[DD-r2SCANH] Al7 Ga1 N8 in #38, neutral N vacancy (site 1 of 6), 48-site supercell (remark: doubtful): calculated largest gap near E_F = 2.318 eV
[optPBE-vdW] Ag1 Ca1 Sr1(1 1 0) in #107, 10.7 Å thin film: surface formation energy = 0.51 J m-2
[rVV10+SOC] Al1 Co1 Ge1(1 0 0) in #129, 11.7 Å thin film (remark: doubtful): WF = 4.84 eV
[DFT-PBEsol] C6 Cd2 N6 Os1 in #162, neutral Cd vacancy, 30-site supercell: total spin moment m_s of the cell = 2 μ_B, largest atomic spin magnetic moment = 0.351 μ_B
[MACE-MPA-0 (machine-learned potential)] Ag2 La1 Y3 in #123: ΔH_f = -0.21 eV/atom
[DFT (r2SCAN)] Sn2Si5C in Pm: mean density of states in a window of roughly ±0.4 eV centred on E_F = 0.197 states/eV per atom
[DFT (r2SCAN)] HfTiSiGe in P21/m, (010) surface, 7.4 Å film: surface formation energy = 1.75 J m-2
[r2SCAN+D3(BJ)] Hf2 Nb1 S8 Zr1 in #6, neutral S self-interstitial, 24-site supercell: mean density of states in a window of roughly ±0.4 eV centred on E_F = 0.142 states/eV per atom
[hybrid DFT (HSE06)] Hf1 Mg1 Zr6 in #123, Mn substituting for Zr (next to 4 Hf and 8 Zr), 1 out of 24: mean density of states in a window of roughly ±0.4 eV centred on E_F = 0.900 states/eV per atom, degree of spin polarisation around E_F = 1.06 %, largest atomic spin magnetic moment = 4.479 μ_B
[DFT (r2SCAN)] Co1 Ta2 in #140, Mo substituting for Co, 1 out of 8: mean density of states in a window of roughly ±0.4 eV centred on E_F = 0.934 states/eV per atom
[PET-OMAD-S (machine-learned potential)] Ir4 Nb1 V3 in #139: bulk modulus K = 274 GPa
[hybrid DFT (HSE06)] scandium orthotantalate(0 1 0) in #31, 12.6 Å thin film: electron affinity = 2.61 eV
[r2SCAN+D4] Hg1 Se2 Te4 Zn5 in #143 (remark: doubtful: it includes the strain energy of another functional's geometry): ΔH_f = -0.54 eV/atom
[DFT-PBEsol] Cs1 K1 N4 V2 in #119: energy relative to the composition-weighted average of CsVN2 and KVN2 in their Fd-3m forms = -2.137 meV/atom
[PET-OMat-S (machine-learned potential)] Bi1 Fe2 O8 Sb1 in #71 (remark: not the ground state): average volume per atom = 12.1 Å³ per atom
[DFT-PBEsol] In3 Te4 in #215, Bi substituting for In, 1 out of 12: mean density of states in a window of roughly ±0.4 eV centred on E_F = 0.381 states/eV per atom
[HSE12s] Nb5 V1(0 1 0) in #12, 13.6 Å thin film: calculated E_gap = 0.00 eV
[HSE12s] La3In3Ga in P-1, neutral N interstitial, 28-atom cell: mean density of states in a window of roughly ±0.4 eV centred on E_F = 0.646 states/eV per atom
[SCAN] Fr2 Mg1 S2 in #72 (remark: doubtful: it includes the strain energy of another functional's geometry): ΔH_f = -1.48 eV/atom
[hybrid DFT (HSE06)] C1 Ge5 Si4 in #8, neutral Si self-interstitial, 30-atom supercell, elemental reference states (remark: doubtful: it includes the strain energy of another functional's geometry): defect formation energy = -1.18 eV
[DFT-PBEsol] Mn2 Ni4 Zn3(0 0 1) in #12, 14.7 Å thin film: avg. NN distance r_NN = 2.446 angstrom, film thickness (nucleus to nucleus) = 13.72 angstrom, min. internuclear distance = 2.417 angstrom
[r2SCAN+rVV10] In1 Ni3 in #194, Pt substituting for Ni, 1 out of 18 (remark: doubtful: it includes the strain energy of another functional's geometry): substitution energy E_sub = -0.54 eV
[HISS] Cu2 Ge1 Hg1 S3 Se1(0 1 0) in #8, 3.9 Å thin film: electron affinity = 4.22 eV
[DFT (r2SCAN)] Ca1 S4 Sr3(1 1 0) in #123, 8.8 Å thin film: electron affinity = 1.76 eV